Simulation summary

Calculations on the point defect Sr_In in beta-indium monoselenide [P63/mmc] (sublattice concentration 1/16) with rev-vdW-DF2 yield a total magnetic moment per cell of 0.996 Bohr magnetons and a maximum atom-resolved spin moment of 0.157 Bohr magnetons.
Calculations on the point defect As_Se (next to 5 Ba and 1 Ca) in ordered Ba0.75Ca0.25Se [Cmmm] (sublattice concentration 1/16) with SCAN+rVV10 yield a total magnetic moment per cell of 1 Bohr magnetons.
With DFT (PBEsol), we obtain for Sb substituting for Ti in Zr2TiSiO8 [Cmm2] (1 in 4) a total magnetic moment per cell of 1 Bohr magnetons and a maximum atom-resolved spin moment of 0.443 Bohr magnetons.
With TASK, we obtain for the point defect Sc_Nb in Nb2SrBa3O9 [P-3m1] (sublattice concentration 1/4) a total magnetic moment per cell of 2.003 Bohr magnetons and a maximum atom-resolved spin moment of 0.593 Bohr magnetons.
Calculations on the point defect N_O (2-fold site) in VMgO3 [Cmcm] (sublattice concentration 1/24) with r2SCAN meta-GGA yield a total magnetic moment per cell of 7 Bohr magnetons and a maximum atom-resolved spin moment of 0.790 Bohr magnetons.
Calculations on the point defect N_S (site 7 of 7) in Zn6MgS7 [R3m] (sublattice concentration 1/21) with HSE06 hybrid DFT (remark: doubtful) yield a total magnetic moment per cell of 0.000 Bohr magnetons and a maximum atom-resolved spin moment of 0.100 Bohr magnetons.
With DFT (PBEsol), we obtain for the point defect Au_Pd in L12 Pd3Fe (sublattice concentration 1/24) (remark: doubtful) a total magnetic moment per cell of 33.37 Bohr magnetons.
With HSE06 hybrid DFT, we obtain for the point defect Cl_O (site 1 of 2) in MoFeMn2O6 [R3] (sublattice concentration 1/24) (remark: doubtful) a total magnetic moment per cell of 43 Bohr magnetons and a maximum atom-resolved spin moment of 4.446 Bohr magnetons.
Calculations on a neutral Ga-on-Cr antisite in Cr4NiGaS8 [I-4m2] (28-atom cell) with r2SCAN+rVV10 yield a total magnetic moment per cell of 23 Bohr magnetons and a maximum atom-resolved spin moment of 2.861 Bohr magnetons.
Calculations on the point defect Cu_Mg (site 2 of 3) in ordered Mg0.625Zn0.375O [R-3m] (20% Cu doping) with r2SCAN meta-GGA yield a total magnetic moment per cell of 1 Bohr magnetons and a maximum atom-resolved spin moment of 0.661 Bohr magnetons.
Calculations on the neutral point defect v_P in BPSe4 [I-4] (calculated in a cell of 30 atoms) with DFT (PBEsol) yield a total magnetic moment per cell of 0.925 Bohr magnetons and a maximum atom-resolved spin moment of 0.067 Bohr magnetons.
Calculations on the point defect Se_P (site 1 of 8) in Al3Ga3B2P8 [R3m] (sublattice concentration 1/24) with r2SCAN+D3(BJ) (remark: doubtful: the k-mesh, or the interpolation on it, may be too coarse) yield a total magnetic moment per cell of 0.250 Bohr magnetons and a maximum atom-resolved spin moment of 0.049 Bohr magnetons.
With rVV10, we obtain for Ru substituting for Mo in MoO3-II [P21/m] (1 in 8) a total magnetic moment per cell of 2 Bohr magnetons and a maximum atom-resolved spin moment of 0.779 Bohr magnetons.
With r2SCAN+rVV10, we obtain for the point defect Te_In in YInO3 (yttrium indium oxide) [P63cm] (sublattice concentration 1/6) (remark: doubtful) a total magnetic moment per cell of 0.500 Bohr magnetons and a maximum atom-resolved spin moment of 0.088 Bohr magnetons.
With rVV10, we obtain for the point defect W_Bi (3-fold site) in laitakarite (Bi4Se3) [R-3m] (sublattice concentration 1/16) (remark: doubtful: the moment doesn't fit the electron count, so bands are partly filled on this k-mesh) a total magnetic moment per cell of 2.797 Bohr magnetons and a maximum atom-resolved spin moment of 1.829 Bohr magnetons.
With r2SCAN meta-GGA, we obtain for a neutral Cr-on-Mg antisite in Mg2Cr3GaS8 [R-3m] (28-atom cell) (remark: not the ground state) a total magnetic moment per cell of 22 Bohr magnetons and a maximum atom-resolved spin moment of 3.445 Bohr magnetons.